Task: estimate the SevenNet-0 (machine-learned potential) result for cadmium zinc aluminum oxide (CdZnAl$_4$O$_8$) in Cm, #8.
Answer: lowest optical phonon at the zone centre (negative if imaginary) 67.00 cm⁻¹

Q: What does MACE-MPA-0 (machine-learned potential) give for Fe$_2$PtNi intermetallic in R3m, #160?
A: The lowest optical phonon at the zone centre (negative if imaginary) is 66.61 cm⁻¹.

Q: What does GGA-PBE give for cobalt platinum germanide (Co$_2$PtGe) in Fm$\bar{3}$m, #225?
A: The lowest optical phonon at the zone centre (negative if imaginary) is 140.7 cm⁻¹.

Q: What does PET-OMat-S (machine-learned potential) give for Mg$_4$Sb$_2$Se in P4/mmm, #123?
A: The lowest optical phonon at the zone centre (negative if imaginary) is -59.54 cm⁻¹.

Q: What does revPBE+SOC give for a sheet of MoSe2 (on the lattice of MoS2)?
A: The lowest optical phonon at the zone centre (negative if imaginary) is 163.9 cm⁻¹.

Task: estimate the GGA-PBEsol result for δ′-Al$_3$Li (+1.5% uniaxial deformation along [111]).
Answer: lowest optical phonon at the zone centre (negative if imaginary) 208.9 cm⁻¹

Task: estimate the DFT-LDA result for a two-dimensional crystal of ferrous bromide (+1% equibiaxial in-plane strain).
Answer: lowest optical phonon at the zone centre (negative if imaginary) 98.83 cm⁻¹

Task: estimate the Vashishta (force field) result for 4H-carborundum (uniaxially strained by +2.4% along [1$\bar{1}$00], zero transverse strain).
Answer: lowest optical phonon at the zone centre (negative if imaginary) 180.1 cm⁻¹

Task: estimate the PBE+D3(BJ) result for Ga$_4$Se$_3$S in P3m1, #156.
Answer: lowest optical phonon at the zone centre (negative if imaginary) 21.02 cm⁻¹

Q: What does GGA-PBEsol give for tetragonal BaTiO3 in P4mm (-1% uniaxial strain along [001])?
A: The lowest optical phonon at the zone centre (negative if imaginary) is -144.9 cm⁻¹.

Task: estimate the GGA-PBEsol result for Al$_2$NP in P3m1, #156 ((10$\bar{1}$0) in-plane biaxial strain of +2.4%, no out-of-plane cell relaxation).
Answer: lowest optical phonon at the zone centre (negative if imaginary) 146.3 cm⁻¹

Q: What does PET-MAD-S 1.6 (machine-learned potential) give for rutile titania?
A: The lowest optical phonon at the zone centre (negative if imaginary) is -109.5 cm⁻¹.

Q: What does GGA-PBEsol give for SnFCl in P4/nmm, #129 (at the lattice parameters of PbFCl)?
A: The lowest optical phonon at the zone centre (negative if imaginary) is -84.27 cm⁻¹.

Task: estimate the GGA-PBEsol result for magnesium zinc oxide (MgZn$_3$O$_4$) in Pmm2, #25 (at p = 5 GPa).
Answer: lowest optical phonon at the zone centre (negative if imaginary) 88.46 cm⁻¹

Task: estimate the PET-OMat-S+D3(BJ) (machine-learned potential) result for Zr$_3$SnSSe$_7$ in P3m1, #156.
Answer: lowest optical phonon at the zone centre (negative if imaginary) 19.55 cm⁻¹

Task: estimate the GGA-PBEsol result for anatase-type stannic oxide in I4$_1$/amd, #141 (-3% biaxial strain parallel to (100)).
Answer: lowest optical phonon at the zone centre (negative if imaginary) 137.1 cm⁻¹, mean electronic relative permittivity 4.002 and long-wavelength refractive index (mean over directions) 2.001
As measured, unstrained SnO2 (rutile, P42/mnm) has an electronic permittivity of 3.9. As measured, unstrained SnO2 (tetragonal, P42/mnm) has a refractive index of 1.997 (293 K).

Q: What does PW91 give for Cd2AsCl in P3m1?
A: The lowest optical phonon at the zone centre (negative if imaginary) is 30.35 cm⁻¹.

Q: What does r2SCAN+rVV10 give for a two-dimensional crystal of calcium lead iodide (CaPb$_3$I$_8$) (+1.5% equibiaxial in-plane strain)?
A: The lowest optical phonon at the zone centre (negative if imaginary) is 24.77 cm⁻¹.

Task: estimate the SevenNet-0 (machine-learned potential) result for WSiC$_2$ in P6$_3$mc, #186.
Answer: lowest optical phonon at the zone centre (negative if imaginary) 46.21 cm⁻¹

Task: estimate the RPBE result for BNbC$_2$ in P6$_3$mc, #186.
Answer: lowest optical phonon at the zone centre (negative if imaginary) -95.87 cm⁻¹

Q: What does GGA-PBEsol give for InGaP2 in R3m (on the lattice of InGaAs2)?
A: The lowest optical phonon at the zone centre (negative if imaginary) is 68.73 cm⁻¹.

Task: estimate the PET-OMat-S (machine-learned potential) result for hafnium tantalum aluminum carbide (HfTaAlC) in P$\bar{3}$m1, #164.
Answer: lowest optical phonon at the zone centre (negative if imaginary) 54.15 cm⁻¹

Q: What does GGA-PBE give for α-zirconium ((10$\bar{1}$0) in-plane biaxial strain of +3%, no out-of-plane cell relaxation)?
A: The lowest optical phonon at the zone centre (negative if imaginary) is 74.73 cm⁻¹.

Q: What does GGA-PBEsol give for Ge$_3$SiO$_8$ in Cmmm, #65 (+2% biaxial strain parallel to (001))?
A: The lowest optical phonon at the zone centre (negative if imaginary) is 173.2 cm⁻¹, the mean electronic relative permittivity is 4.190 and the long-wavelength refractive index (mean over directions) is 2.047.